formula	space group	system	method	remark	germanium-73 hyperfine tensor eigenvalue closest to zero [MHz]	⁷³Ge A-tensor principal component (second largest in magnitude) [MHz]	⁷³Ge principal hyperfine coupling constant (largest in magnitude) [MHz]
diamond-cubic Ge	Fd-3m	N on Ge's site next to interstitial O, at the measured lattice, charge 0, spin 1/2, about C1 symmetry, nucleus: Ge with 4 Ge at 2.45 Å, 4.01 Å from the atom with the most spin	HSE06	the isotropic part lacks core polarization	-15.0	-15.5	-21.1